Formula, System, Method, Remark, "IR intensity increase ΔI per cell, as one line of the same peak height [km/mol]"
clean Si(001)-(2×1) surface, "gain peak (mostly the symmetric N-H stretch of NH2 bonded to Si) in the infrared difference spectrum (after less before, reacting groups only, field normal to the surface, 20 cm-1 line width) of the step NH3(g) → NH2* + H* (at the two atoms of one dimer (bare Si and bare Si)), 2.4 nm² cell", r²SCAN+rVV10, "not checked against measurements; this method's intensities are noisy on Si and Ge, and weak ones by twofold or more; the product may have lower forms", 3.6
α-cristobalite SiO2(101) with 4.9 single silanols per nm², "gain peak (mostly the O-H stretch of hydrogen-bonded OH bonded to Si; the highest in wavenumber of 3 such) in the infrared difference spectrum (after less before, reacting groups only, field normal to the surface, 20 cm-1 line width) of the step O-H* + Si(nPr)(OMe)3 → O-Si(nPr)(OMe)2* + MeOH, 1.6 nm² cell", r²SCAN+rVV10, not checked against measurements; the product may have lower forms, 11